Calculated properties

lithium magnesium osmium hydride LiMg4Os2H13 (space group P63/mmc), Os(Mg) defect, site 4e at 0 0 0.15 | r2SCAN with HSE06 band edges (remark: further charges may be stable) | unpaired electron count at charge +4 0.00 | unpaired electron count at charge +3 1 | unpaired electron count at charge +2 0.00 | unpaired electron count at charge +1 1 | unpaired electron count at charge 0 0.00 | unpaired electron count at charge -2 0.00
SnBe2SiAs4 (space group I-4), Cr(Sn) defect | r2SCAN with HSE06 band edges | unpaired electron count at charge 0 2 | unpaired electron count at charge -1 3